Calculated properties

## triclinic FeAlW2O8 in P-1
r2SCAN results
average iron spin moment with its induced spin polarisation included: 3.78 Bohr magnetons

## monoclinic C3H12Ga2N2Se7 in P2_1
r2SCAN+rVV10 results
conduction-band density-of-states effective mass: 4.6 mₑ
conduction band effective density of states Nc at 300 K: 2.5e+20 per cm³
splitting between the lowest and second-lowest conduction bands: 0.00 eV
hole effective mass: 3.0 mₑ
mh* (DOS): 4.6 mₑ
valence band effective density of states Nv at 300 K: 2.5e+20 per cm³